DFT results

With PBEsol on r²SCAN+rVV10 geometries, we obtain for the short-circuited W(110)/Pca2_1-HfO2(001)/W(110) heterostructure (8 cation planes thick, bcc W strained to fit the film, abrupt single-domain model, polarization counted from cubic fluorite, with 1/2 O added and 1/2 H added for each outermost cation at its top interface, polarized toward the top interface) (remark: the same calculation in HSE06 missed its lab check) an electron injection barrier at the electrode from which the polarization points away of 1.56 eV, a conduction-band offset from the electrode Fermi level (P toward the interface) of 1.80 eV, a hole Schottky barrier height with polarization pointing away from the interface of 2.83 eV and a hole Schottky barrier height with polarization pointing toward the interface of 2.58 eV.
Calculations on a free-standing 0.81 nm diameter [100] nanowire of IrSi (Pnma) (20 atoms per repeat, as Ir10Si10) with r2SCAN (remark: partly reconstructed from the ideal cut) yield a N(EF) (with broadening, EF within the gap) of 0.230 states/(eV atom).
Calculations on Pb on Al's site in ScAl7N8 (Cm) (an ordered alloy, on the 2a site with 4 N neighbours at a mean 1.91 Å) with DD-RSH-CAM (remark: spin-orbit coupling matters here, and is left out; a charge may not be stable; this method missed its lab check) yield a (-2/-1) double acceptor level above the valence band of 5.71 eV, a (-2/-1) double acceptor level below the conduction band of 0.29 eV, a (-3/-2) triple acceptor level above the valence band of 5.98 eV and a (-3/-2) triple acceptor level below the conduction band of 0.03 eV.
Calculations on substitutional N on an O site with added H near the amorphous HfO2/amorphous InGa3Zn2O8 interface (0.6 Å into the amorphous InGa3Zn2O8 from interface 1) with r2SCAN (remark: one site in one model; includes a wider rearrangement of the stack; not checked against measurements) yield an Eb (positive if bound) vs. interstitial H 4.9 Å into amorphous InGa3Zn2O8, EF at the conduction band minimum of amorphous InGa3Zn2O8 of 0.94 eV.
With PBEsol, we obtain for the band of the antisymmetric Si-O stretch of O bonded to two Si (one mode per cell) at the reacting site before the step O-SiMe3* + Sn(NMe2)4 → O-Sn(NMe2)3* + SiMe3(NMe2) (earlier: SiMe3(NMe2) binds at O-H and loses NMe2 as HNMe2) on α-cristobalite SiO2(101) with a single-silanol density of 4.9 nm⁻² (1.6 nm² cell) (remark: such values missed their lab check in r2SCAN+rVV10) a harmonic frequency of 1056 1/cm.
With r²SCAN+rVV10, we obtain for the etch step (*N)2(*NH)SiF + H2O(g) → (*N)2SiF(OH)···*NH2 (H2O adding across the Si-N back bond (to *NH)) on amorphous Si3N4 slab bearing 4.3 NH2 and 4.3 NH per square nanometer of surface (at the Si that starts bonded to F at 1.61, N at 1.70, N at 1.78 and N at 1.82 Å, 1.16 nm² cell) (remark: not checked against measurements; its edge-sharing tetrahedra may be unusually reactive; one patch of a glass that a learned potential made; one site of one small amorphous model; other bonds change too; the surface is metastable, as it has a lower form) an E(product) − E(separated reactants) of -2.52 eV.
With HSE06, we obtain for a N dopant on an O site in ordered Hf0.5Zr0.5O2 (Pc, monoclinic) (on the O site with 2 Hf + 2 Zr neighbours at a mean 2.19 Å, net spin 1 μB at charge +4 and 0 μB at charge +3) (remark: it has rearranged away from the named sites; one charge is never the lowest (negative U); such values missed their lab check) a full width at half maximum of the emission band at 0 K for electron capture at charge +4 of 0.58 eV.
Calculations on one impact of a neutral 25 eV Ar atom on chlorinated monoclinic HfO2(-111), with 2.3 terminal Cl and 6.9 bridging Cl per nm² (incident along the normal, aimed at a point 0.1 Å from the middle of the widest gap between the top atoms, on a line that passes 0.14 Å from O 0.6 Å below the top and 1.89 Å from Hf 0.1 Å below the top, slab at 0 K, depths below the host's highest atom, negative above it) with r²SCAN molecular dynamics (remark: the total energy wasn't well conserved; one trajectory, not a mean) yield a kinetic energy of the projectile at t = 1.2 fs of 25.02 eV, a kinetic energy of the projectile at t = 7.1 fs of 24.96 eV, a kinetic energy of the projectile at t = 13 fs of 24.54 eV, a kinetic energy of the projectile at t = 19.1 fs of 23.09 eV, a kinetic energy of the projectile at t = 25.4 fs of 20.33 eV and a kinetic energy of the projectile at t = 32.1 fs of 16.94 eV.
Calculations on a Zn atom (neighbours O at 1.86, 1.93 and 1.96 Å; nearest metal In at 2.98 Å; 3.28 Å from the defect) at interstitial H (charge +1; as a hydroxyl; nearest metals Ga at 2.4 Å, Zn at 2.6 Å, In at 2.7 Å, Ga at 3.2 Å and Zn at 3.3 Å) in low-density amorphous InGaZnO4 (4.75 g/cm³) with HSE06 on r²SCAN geometries (remark: such values missed their lab check; a learned potential made the glass; includes a lasting rearrangement of the glass) yield a nuclear quadrupole coupling constant C_Q of ⁶⁷Zn of 48.0 MHz and a quadrupolar asymmetry parameter ηQ of 0.56.
Calculations on the etch step *AlF + HCl(g) → *AlF-Cl + H (on 1 N), where Cl is shared with Al (HCl splitting its H-Cl bond) on AlN(0001), with three F for every four top Al atoms (at a site with one Al that starts bonded to F at 1.67, N at 1.91, N at 1.93 and N at 1.93 Å, 1.00 nm² cell) with r²SCAN+rVV10 (remark: not checked against measurements; the polar slab has an unscreened field) yield an E_ads = E(surface + reactant) − E(surface) − E(reactant) of -1.22 eV.
Calculations on an O atom (of a hydroxyl; neighbours Ga at 1.93 Å (which has 5 O), In at 2.41 Å (7 O); H at 0.971 Å; 0.97 Å from the defect) at interstitial H (charge +1; as a hydroxyl; nearest metals Ga at 2.3 Å, In at 2.7 Å, Ga at 3.1 Å, In at 3.3 Å and Ga at 3.3 Å) in a-InGaO (In:Ga = 1:2) (1 eV broadening, energy scale calibrated to ZnO's measured peak) with r²SCAN with half a core hole (remark: not checked against measurements; a learned potential made the glass) yield a cross section at the 1st of 3 maxima in the O K-edge NEXAFS spectrum of 1.51 Mb, an O K-edge absorption cross section at the 2nd of 3 peaks of 1.32 Mb and an O K-edge absorption cross section at the 3rd of 3 peaks of 0.53 Mb.
With r²SCAN+rVV10, we obtain for (Li, Hf)-codoped AlN in the rocksalt structure (8.33% and 16.7% of cation sites, respectively) (stress-free, one quasi-random Al36Hf8Li4N48 cell) (remark: not checked against measurements) a unit-cell parameter a of 4.168 angstrom.
With TASK on r²SCAN geometries, we obtain for Se-substituted 4H-SiC (P63mc, 2.78% of C atoms replaced, dopant density 1.3×10²¹ cm⁻³) (periodic array of neutral dopants, site beside 4 Si (hexagonal), at the undoped r2SCAN lattice, site symmetry m, no spin-orbit coupling) (remark: not checked against measurements; another form is close in energy, and other methods may prefer it; the conduction band edge is ill-defined) a dopant-induced shift of the lowest CBM sublevel of -0.876 eV, a spectral weight of the lowest CBM-derived level of 31 %, a dopant-induced shift of the second-lowest CBM sublevel of -0.032 eV, an unfolding weight of the second CBM sublevel in order of increasing energy of 49 %, an energy shift upon doping of the third-lowest level of the split conduction band minimum of 0.464 eV and a spectral weight of the third-lowest level into which the conduction band edge splits of 13 %.
With rev-vdW-DF2, we obtain for adsorbed H2 on the Al-terminated γ-phase TiAl(110) slab with a preadsorbed H coverage of 8.8 nm⁻² (1.37 nm² cell) (remark: this method missed its lab check on clean surfaces) an Ead (negative = bound) of -0.05 eV and an adsorption energy relative to that on the clean surface (positive = destabilized) of 0.00 eV.
Calculations on an O atom (of a hydroxyl; neighbours Zn at 1.91 Å (which has 4 O), Ga at 2.03 Å (5 O); H at 0.974 Å; 0.97 Å from the defect) at interstitial H (charge +1; as a hydroxyl; nearest metals Zn at 2.4 Å, Zn at 2.5 Å, Ga at 2.6 Å, Zn at 2.7 Å and Ga at 3.0 Å) in a-GaZnO (Ga:Zn = 2:1) with r²SCAN ΔSCF (remark: a learned potential made the glass; includes a lasting rearrangement of the glass; without the cell's charged background, about 0.2 eV higher per unit of positive charge) yield an O 1s core-level binding energy shift relative to the O average in the defect-free film of 0.92 eV.
Calculations on Al(CH3)2 adsorbed on Al-terminated RuAl(100) precovered with 11.2 CO per nm² (1.07 nm² cell) with RPBE//rev-vdW-DF2 (remark: the same calculation in rev-vdW-DF2 missed its lab check on clean surfaces; the layer rearranges into a higher form than its reference, and a lower one may exist; an adsorbed state may be short-lived; it binds differently on the clean surface) yield an adsorption energy relative to that on the clean surface (positive = destabilized) of 2.64 eV.